Calculated properties

Ru4BeSn7 (Cm), middle pair; WC; density of electronic states g(E) within roughly 0.4 eV on either side of the Fermi level 0.604 states/eV per atom